crystal, symmetry, system, theory, remark, mean electron mass [electron masses]
CsNa2SSe3Ta, #8, -, DFT (PBEsol), -, 0.97
Cu2S2Se2SiZn, #1, -, DFT (PBEsol), doubtful: it relaxed to a cell whose proportions differ from the given one's by over 8%, 0.14
Br6Ge2Pb, #12, "2D form, 3-layer stack", HISS, -, 0.30
Pd2GeO6, C2/m, "sheet, 1 layer", DFT (PBEsol), -, 1.67
AlO3Si, #162, -, DFT (PBEsol), -, 1.06
H6Li2O3S, #38, -, HSE06+D3, -, 0.44
Cs2PtCl2Br2, Pmm2, -, DFT (PBEsol), doubtful, 0.96
AgClCoCs2I5, #8, -, r2SCAN meta-GGA, doubtful, 1.54
calcium platinum hydride CaPtH4, #71, -, TM, -, 0.26
thallium copper hafnium sulfide Tl2Cu2HfS4, #12, -, DFT-LDA, doubtful, 0.36
stannous chloride (SnCl2), #12, "2D form, 2-layer stack", r2SCAN meta-GGA, -, 0.86
strontium magnesium antimonide Sr2MgSb2, #36, -, HSE06 hybrid DFT, -, 0.29
lutetium bismuth oxide LuBiO4, #88, -, r2SCAN meta-GGA, -, 0.30
Hf2SSe9Zr3, #8, -, r2SCAN+D3(BJ), doubtful, 0.52
Ir2BiAsS2, P21, -, r2SCAN meta-GGA, -, 0.64
cesium lead bismuth chloride CsPbBiCl6, #149, -, DFT (PBEsol), -, 0.79
SrCaO4, C2/m, -, DFT (PBEsol), -, 0.72
Al3As3InSb, #156, -, DFT-LDA, -, 0.06
CuAg3Cd2I8, C2, -, HSE06 hybrid DFT, -, 0.28
cesium potassium actinium chloride CsKAc2Cl8, #74, -, DFT (PBEsol), -, 0.96
KTl2AgH4, Imm2, -, r2SCAN meta-GGA, -, 0.37
barium magnesium zinc antimonide Ba3Mg4Zn2Sb6, #157, -, r2SCAN meta-GGA, doubtful, 0.32
Cu2SnCl6, R-3, "sheet, 1 layer", r2SCAN+D3(BJ), -, 0.55
Mo2SSeTe2, Cm, "sheet, 1 layer", rVV10, -, 0.59
calcium mercury iodide Ca2HgI4, #166, "2D form, 2-layer stack", rVV10, -, 0.57
CaGeS4Sr, #43, -, GLLB-SC, -, 0.60
calcium hafnium tin nitride Ca3Hf2SnN6, #12, -, MS0, -, 0.41
silver tungsten selenide Ag2WSe4, #121, -, DFT-LDA, -, 1.16
Ba2Sr2S3O, I4/mmm, -, LDA (VWN), -, 0.44
magnesium zinc tungsten oxide Mg3ZnW4O16, #5, -, r2SCAN meta-GGA, -, 2.07
calcium magnesium carbide Ca3MgC6, #6, -, TASK, -, 0.92
S3TeW2, #12, "2D form, 4-layer stack", r2SCAN+SOC, -, 0.53